When MgPd5As (space group P4/mmm) is calculated with PBEsol, the elastic constant C33 is 220.1 GPa, the elastic constant C44 is 72.37 GPa, the Poisson's ratio (Hill average) is 0.327, the longitudinal speed of sound in a polycrystal is 4.984 km/s, the transverse speed of sound in a polycrystal is 2.529 km/s and the elastic Debye temperature is 338.9 K. We ran PBEsol on HfZrCN (space group I41md) and found that its elastic constant C33 is 549.2 GPa, its elastic constant C44 is 171.3 GPa, its Poisson's ratio (Hill average) is 0.202, its longitudinal speed of sound in a polycrystal is 7.130 km/s, its transverse speed of sound in a polycrystal is 4.359 km/s and its elastic Debye temperature is 625.0 K. When TiCuB (space group P-3m1) is calculated with PBEsol, the elastic constant C33 is 254.2 GPa, the elastic constant C44 is 76.05 GPa, the Drude plasma energy (mean over directions) is 3.112 eV, the Drude plasma energy (in the basal plane) is 3.605 eV, the Drude plasma energy (along c) is 1.751 eV and the resistivity times mean free path, ρλ (mean over directions) is 17.94 10⁻¹⁶ Ω m². We ran PBEsol on BaMg2Bi2O8 (space group R-3) and found that its elastic constant C33 is 46.38 GPa, its elastic constant C44 is 28.89 GPa, its Poisson's ratio (Hill average) is 0.284, its longitudinal speed of sound in a polycrystal is 3.664 km/s, its transverse speed of sound in a polycrystal is 2.011 km/s and its elastic Debye temperature is 274.0 K. We ran PBEsol on KGaGeS₄ (space group I4̄) and found that its elastic constant C33 is 28.94 GPa, its elastic constant C44 is 10.88 GPa, its Poisson's ratio (Hill average) is 0.265, its longitudinal speed of sound in a polycrystal is 3.735 km/s, its transverse speed of sound in a polycrystal is 2.113 km/s and its elastic Debye temperature is 237.8 K. We ran r2SCAN on ordered InP₀.₄As₀.₄Sb₀.₂ (space group I4̄m2) and found that its elastic constant C33 is 82.77 GPa, its elastic constant C44 is 37.45 GPa, its Poisson's ratio (Hill average) is 0.285, its Vickers hardness (empirical estimate) is 4.392 GPa, its longitudinal speed of sound in a polycrystal is 4.288 km/s and its transverse speed of sound in a polycrystal is 2.349 km/s. When ScInS₂ (space group R3̄m) is calculated with WC, the elastic constant C33 is 117.1 GPa, the elastic constant C44 is 31.57 GPa, the Poisson's ratio (Hill average) is 0.259, the longitudinal speed of sound in a polycrystal is 4.883 km/s, the transverse speed of sound in a polycrystal is 2.786 km/s and the elastic Debye temperature is 330.4 K. When Mg3PtAl3Si2 (space group P-62m) is calculated with PBEsol, the elastic constant C33 is 148.6 GPa, the elastic constant C44 is 49.04 GPa, the Poisson's ratio (Hill average) is 0.273, the longitudinal speed of sound in a polycrystal is 5.995 km/s, the transverse speed of sound in a polycrystal is 3.352 km/s and the elastic Debye temperature is 431.4 K. We ran PBEsol on YV₂Al₄ (space group I4/mmm) and found that its elastic constant C33 is 241.9 GPa, its elastic constant C44 is 93.01 GPa, its Poisson's ratio (Hill average) is 0.209, its longitudinal speed of sound in a polycrystal is 7.351 km/s, its transverse speed of sound in a polycrystal is 4.459 km/s and its elastic Debye temperature is 576.7 K. We ran PBEsol on NaSrLaBr6 (space group P3) and found that its elastic constant C33 is 48.42 GPa, its elastic constant C44 is 21.02 GPa, its Poisson's ratio (Hill average) is 0.302, its longitudinal speed of sound in a polycrystal is 3.368 km/s, its transverse speed of sound in a polycrystal is 1.795 km/s and its elastic Debye temperature is 196.2 K. We ran PBEsol on Zr2OS (space group P63/mmc) and found that its elastic constant C33 is 284.8 GPa, its elastic constant C44 is 136.1 GPa, its Poisson's ratio (Hill average) is 0.293, its longitudinal speed of sound in a polycrystal is 6.707 km/s, its transverse speed of sound in a polycrystal is 3.631 km/s and its elastic Debye temperature is 497.7 K. When LaCd (space group R3̄m) is calculated with PBEsol, the elastic constant C33 is 98.74 GPa, the elastic constant C44 is 16.41 GPa, the Poisson's ratio (Hill average) is 0.334, the longitudinal speed of sound in a polycrystal is 3.226 km/s, the transverse speed of sound in a polycrystal is 1.610 km/s and the elastic Debye temperature is 175.5 K.